DFT results

GeSi₃C₃Sn (space group P3m1), -3% strain along [0001], no Poisson relaxation by WC -> electronic DOS in a window of about ±0.4 eV centered on the Fermi energy 0.110 states/eV per atom
PdSn₃ (space group Cmce), biaxial ε_∥ = +1%, (100) plane by r2SCAN -> electronic DOS in a window of about ±0.4 eV centered on the Fermi energy 0.352 states/eV per atom, avg. in-plane stress (+ = tension) 1.453 GPa
ordered HfSe₁.₈Te₀.₂ (space group P3m1), biaxial ε_∥ = -1%, (0001) plane by rev-vdW-DF2 -> electronic DOS in a window of about ±0.4 eV centered on the Fermi energy 0.167 states/eV per atom, ΔE vs. the undeformed cell 1.986 meV/atom, avg. in-plane stress (+ = tension) -1.267 GPa
HfZrTi₂Ge₈ (space group Pmm2) by r2SCAN -> electronic DOS in a window of about ±0.4 eV centered on the Fermi energy 0.327 states/eV per atom
MnFe₈Pt₂Pd (space group Amm2), +2.25% [001]/[010] shear strain by EV93 (remark: not the ground state; doubtful: the cells may differ in a second way, such as a distortion that only some of them made, so their differences needn't come from the stated change) -> electronic DOS in a window of about ±0.4 eV centered on the Fermi energy 0.823 states/eV per atom
HfGa2-type TiAl₂, biaxial ε_∥ = -1.6%, (100) plane by PBEsol -> electronic DOS in a window of about ±0.4 eV centered on the Fermi energy 0.446 states/eV per atom, ΔE vs. the undeformed cell 6.211 meV/atom, avg. in-plane stress (+ = tension) -3.981 GPa
NbVMo₄ (space group P2₁/m), biaxial ε_∥ = -1.2%, (001) plane by r2SCAN -> electronic DOS in a window of about ±0.4 eV centered on the Fermi energy 0.529 states/eV per atom, ΔE vs. the undeformed cell 4.980 meV/atom, avg. in-plane stress (+ = tension) -4.371 GPa
Nb₂Pt₂Se₅Te₃ (space group P3m1), constrained to the Ti₂Pt₂Se₅Te₃ lattice by HSE06+D3(BJ) (remark: doubtful: the average over energy may be far from the value at the Fermi level itself, and can even change the other way) -> electronic DOS in a window of about ±0.4 eV centered on the Fermi energy 0.367 states/eV per atom
KV2Br6 (space group P-31m), no spin by r2SCAN -> electronic DOS in a window of about ±0.4 eV centered on the Fermi energy 1.260 states/eV per atom, ΔE with respect to the FM-initialized state 1743 meV per V atom
ordered Sc₄.₅Al₁.₅N (space group P3̄m1), (0001) in-plane biaxial strain of +3%, no out-of-plane cell relaxation by r2SCAN -> electronic DOS in a window of about ±0.4 eV centered on the Fermi energy 0.808 states/eV per atom, ΔE vs. the undeformed cell 22.85 meV/atom, avg. in-plane stress (+ = tension) 6.204 GPa
Fe3SnSe2 (space group P63/mmc) by rVV10 -> electronic DOS in a window of about ±0.4 eV centered on the Fermi energy 0.789 states/eV per atom, spin polarization near E_F -22.79 %, maximum spin magnetic moment on a single atom 2.677 Bohr magnetons, MAE (positive for easy axis) -0.010 meV/atom, magnetocrystalline anisotropy energy per unit volume (positive values favor an easy axis) -0.085 MJ/m³, element-resolved orbital moment for the most magnetic element 0.070 Bohr magnetons
Cu₂CdSiTe₄ (space group Aem2) by HSE06 -> electronic DOS in a window of about ±0.4 eV centered on the Fermi energy 0.142 states/eV per atom
HfMn3Zn8 (space group P3m1) by PBEsol -> electronic DOS in a window of about ±0.4 eV centered on the Fermi energy 0.631 states/eV per atom, spin polarization near E_F -60.07 %, maximum spin magnetic moment on a single atom 3.477 Bohr magnetons
Pd₁₀AlGaAs₂ (space group I4/mmm) by optB86b-vdW -> electronic DOS in a window of about ±0.4 eV centered on the Fermi energy 0.197 states/eV per atom
Hf₃VS₈ (space group R3̄m) by r2SCAN+D3(BJ) -> electronic DOS in a window of about ±0.4 eV centered on the Fermi energy 0.270 states/eV per atom, spin polarization near E_F 80.19 %, maximum spin magnetic moment on a single atom 1.158 Bohr magnetons
Zr3Ta5Si8 (space group Pm) by r2SCAN -> electronic DOS in a window of about ±0.4 eV centered on the Fermi energy 0.442 states/eV per atom
SbAs (space group Pmma), Pmma order with 33% unlike pairs by r2SCAN+rVV10 (remark: doubtful) -> electronic DOS in a window of about ±0.4 eV centered on the Fermi energy 0.179 states/eV per atom
Ge₅Se₇ (space group C2/m), +3% uniaxial deformation along [100] by PBEsol -> electronic DOS in a window of about ±0.4 eV centered on the Fermi energy 0.358 states/eV per atom, ΔE vs. the undeformed cell 2.501 meV/atom, uniaxial stress σ (positive in tension) 1.250 GPa
orthorhombic LaTiO₃ (space group Pnma), +4.5% [010]/[001] shear strain by r2SCAN -> electronic DOS in a window of about ±0.4 eV centered on the Fermi energy 0.473 states/eV per atom, ΔE vs. the undeformed cell 5.768 meV/atom, σ_shear 3.393 GPa
CoAg₇ (space group I4/mmm) by HSE06 -> electronic DOS in a window of about ±0.4 eV centered on the Fermi energy 0.250 states/eV per atom, maximum spin magnetic moment on a single atom 2.075 Bohr magnetons
GeSi₄C₂ (space group R3m), biaxial ε_∥ = +1%, (0001) plane by r2SCAN -> electronic DOS in a window of about ±0.4 eV centered on the Fermi energy 0.146 states/eV per atom, ΔE vs. the undeformed cell 1.797 meV/atom, avg. in-plane stress (+ = tension) 1.963 GPa
CrPt₁₂Zn₃ (space group P4/mmm), biaxial ε_∥ = -1.5%, (001) plane by HSE06 -> electronic DOS in a window of about ±0.4 eV centered on the Fermi energy 0.585 states/eV per atom, spin polarization near E_F 4.64 %, maximum spin magnetic moment on a single atom 3.083 Bohr magnetons, ΔE vs. the undeformed cell 5.783 meV/atom, avg. in-plane stress (+ = tension) -4.590 GPa
Ca₂ZrPt₇P₃ (space group I4̄m2) by vdW-DF-cx -> electronic DOS in a window of about ±0.4 eV centered on the Fermi energy 0.346 states/eV per atom
Al₂Ru (space group P4/mmm) by LDA -> electronic DOS in a window of about ±0.4 eV centered on the Fermi energy 0.398 states/eV per atom
Ta₅BSn₃ (space group P6₃/mcm) by r2SCAN -> electronic DOS in a window of about ±0.4 eV centered on the Fermi energy 0.508 states/eV per atom
Nb₅Si₃ (space group I4/mcm), under 8 GPa by r2SCAN+D3(BJ)-ATM -> electronic DOS in a window of about ±0.4 eV centered on the Fermi energy 0.378 states/eV per atom
TaCr₂Mo₈ (space group C2/m), constrained to the TaW₂Mo₈ lattice by r2SCAN -> electronic DOS in a window of about ±0.4 eV centered on the Fermi energy 0.614 states/eV per atom
La₄Y₄SnGe₃S₂ (space group Amm2) by WC -> electronic DOS in a window of about ±0.4 eV centered on the Fermi energy 0.705 states/eV per atom
W₂MoReSe₈ (space group Imm2), biaxial ε_∥ = +2%, (010) plane by rev-vdW-DF2 -> electronic DOS in a window of about ±0.4 eV centered on the Fermi energy 0.260 states/eV per atom, ΔE vs. the undeformed cell 8.872 meV/atom, avg. in-plane stress (+ = tension) 3.278 GPa
TiPt3S3Te4Se (space group Cm), +2.4% biaxial strain in the (100) plane by r2SCAN+D3(BJ) -> electronic DOS in a window of about ±0.4 eV centered on the Fermi energy 0.297 states/eV per atom, ΔE vs. the undeformed cell 10.63 meV/atom, avg. in-plane stress (+ = tension) 3.095 GPa
Ni₂Pd₄Cu₃In₃ (space group P3m1), under 6 GPa by r2SCAN (remark: doubtful: the average over energy may be far from the value at the Fermi level itself, and can even change the other way) -> electronic DOS in a window of about ±0.4 eV centered on the Fermi energy 0.491 states/eV per atom
KPtAu₃C₆N₆ (space group P312) by LDA (remark: doubtful: a missing or small moment may come from starting with too little spin, or none) -> electronic DOS in a window of about ±0.4 eV centered on the Fermi energy 0.334 states/eV per atom